Calculated properties

## ZrPdSi3 in No. 10
r2SCAN results
average imaginary part of the interband relative permittivity (800–2500 nm): 39

## La6Ni2Cu in Immm
r2SCAN results
average La Bader charge: 0.75 e
average Ni Bader charge: -1.44 e
average Cu Bader charge: -1.59 e

## Heusler Co2VAl
r2SCAN results
wavelength of the reflectance dip: 430 nm
reflectivity at the dip: 62 %

## C22H32N4O4 in No. 2
r2SCAN+rVV10 results
bulk elastic modulus: 13 GPa

## Mg4Pd2Cu in No. 166
r2SCAN results
C11: 117 GPa
C12: 66.3 GPa
C13: 52.3 GPa
C33: 101 GPa
C44: 23.9 GPa
C14: -4.4 GPa

## SrZrO3 (strontium zirconate) in No. 63
r2SCAN + SOC results
SOC-induced valence-band spin splitting: 0.00 meV
valence-band linear Rashba/Dresselhaus spin-splitting coefficient: 0.00 eV Å
spin splitting of the conduction band: 0.00 meV
spin-splitting coefficient α_CB: 0.00 eV Å

## Sr3La(CN2)2F5 in No. 8
r2SCAN + SOC results
SOC-induced valence-band spin splitting: 5 meV
valence-band linear Rashba/Dresselhaus spin-splitting coefficient: 0.06 eV Å
spin splitting of the conduction band: 0.00 meV

## Sr2Mg2Bi3 in No. 12
r2SCAN+rVV10 results
Bi 6s orbital occupancy per atom: 1.8
mean energy of the filled bismuth 6s states measured from the valence band edge: -10.64 eV
Bi 6p orbital occupancy per atom: 4.7
mean energy of the filled bismuth 6p states measured from the valence band edge: -2.06 eV